First-principles data

With r²SCAN+rVV10, we obtain for Mo(CO)6 adsorbed on clean NiAl(110) surface (0.92 nm² supercell) (remark: not checked against measurements) an adsorption energy of the intact molecule, negative when bound of -0.91 eV.
Calculations on thiophene adsorbed on a-Si3N4 with 4.3 NH2/nm² and 4.3 NH/nm² (1.16 nm² supercell) with HSE06-D3(BJ)//r²SCAN+rVV10 (remark: not checked against measurements; one patch of a glass that a learned potential made; the slab has a lower form) yield an adsorption energy of the intact molecule, negative when bound of -0.67 eV.
With ωB97M-V//r²SCAN+rVV10, we obtain for Ge2H6 adsorbed on dried a-SiO2 with strained, exposed Si sites and 1.4 free OH/nm² (1.45 nm² supercell) (remark: not checked against measurements; one patch of a glass that a learned potential made; the slab has a lower form) an adsorption energy of the intact molecule, negative when bound of -0.59 eV.
With rev-vdW-DF2//r²SCAN+rVV10, we obtain for tetrakis(dimethylamido)molybdenum adsorbed on a full inhibitor layer of aniline (bound by aniline → C6H6N* + ½ H2; 2.0 per nm²), less one molecule per cell, on clean W(110) (1.48 nm² supercell) (remark: not checked against measurements) an adsorption energy of the intact molecule, negative when bound of -2.43 eV.
With rev-vdW-DF2//r²SCAN+rVV10, we obtain for Hf(NO3)4 adsorbed on a full inhibitor layer of butanethiol (bound by BuSH → C4H9S* + ½ H2; 5.7 per nm²), less one molecule per cell, on clean Ru(0001) (1.57 nm² supercell) (remark: not checked against measurements; the adsorbed precursor is ionized, so this holds only at about one per cell) an adsorption energy of the intact molecule, negative when bound of -0.99 eV.
Calculations on tricarbonyl(trimethylenemethane)ruthenium adsorbed on a full inhibitor layer of bis(dimethylamino)dimethylsilane (bound by SiMe2(NMe2)2 + H* → SiC4H12N* + C2H7N; 1.7 per nm²), less one molecule per cell, on amorphous HfO2 with 6.7 OH per nm² (1.19 nm² cell) with optB88-vdW//r²SCAN+rVV10 (remark: not checked against measurements; one patch of a glass that a learned potential made) yield an adsorption energy of the intact molecule, negative when bound of -1.05 eV.
With r²SCAN+rVV10, we obtain for MoCl5 adsorbed on a full inhibitor layer of pivalic acid (bound by tBuCOOH + OH* → C5H9O2* + H2O; 3.6 per nm²), less one molecule per cell, on a-Al2O3 (7.2 OH/nm²) (1.11 nm² supercell) (remark: not checked against measurements; one patch of a glass that a learned potential made; the slab has a lower form) an adsorption energy of the intact molecule, negative when bound of -0.79 eV.
With rev-vdW-DF2//r²SCAN+rVV10, we obtain for dicarbonyl(methylcyclopentadienyl)(nitrosyl)molybdenum adsorbed on a full inhibitor layer of (dimethylamino)trimethylsilane (bound by SiMe3(NMe2) → SiC5H14N* + ½ H2; 2.0 per nm²), less one molecule per cell, on clean Mo(110) (1.54 nm² supercell) (remark: not checked against measurements; the adsorbed molecule has taken so much charge that it has all but reacted) an adsorption energy of the intact molecule, negative when bound of -6.23 eV.
With r²SCAN+rVV10, we obtain for tricarbonyl(trimethylenemethane)ruthenium adsorbed on a full inhibitor layer of benzenethiol (bound by PhSH → C6H5S* + ½ H2; 2.8 per nm²), less one molecule per cell, on clean TiN(100) surface (1.78 nm² supercell) (remark: not checked against measurements; its electronic state is in doubt) an adsorption energy of the intact molecule, negative when bound of -1.04 eV.